Computed values

Ni-Ag compound Ni2Ag5 in C2/m, no. 12; r2SCAN+rVV10; ΔE_f 0.2 eV atom⁻¹
Ca4Zn2SbAsBi2 in Cm, no. 8; PET-OMAD-S (machine-learned potential); ΔE_f -0.8 eV atom⁻¹
Ti6In2N in P-3m1; r²SCAN; ΔE_f -0.7 eV atom⁻¹
SnGe8C in R3m, no. 160; r2SCAN+rVV10; ΔE_f 0.3 eV atom⁻¹
K4PtP2S8 in P-1, no. 2; MACE-MPA-0+D3(BJ) (machine-learned potential); ΔE_f -0.9 eV atom⁻¹
PdAu2In in F-43m; GGA-PBEsol; ΔE_f -0.3 eV atom⁻¹
Ti-Zn-Sn compound Ti2Zn2Sn in Cmmm, no. 65; r2SCAN+rVV10+SOC; ΔE_f -0.3 eV atom⁻¹
In2GeCl2Br2 in Immm, no. 71; r2SCAN+rVV10; ΔE_f -0.9 eV atom⁻¹
CsRbMg2Sb2 in P4mm; r²SCAN; ΔE_f -0.7 eV atom⁻¹
HfZrAu8 in P4/m; r2SCAN+rVV10; ΔE_f -0.4 eV atom⁻¹
CsKPdH2 (cesium potassium palladium hydride) in I4mm, no. 107; MS2 (remark: doubtful: it includes the strain energy of another functional's geometry); ΔE_f -0.2 eV atom⁻¹
ordered Mg0.5Cd0.5Se in R3m, no. 160; PET-OMAD-S+D3(BJ) (machine-learned potential); ΔE_f -0.8 eV atom⁻¹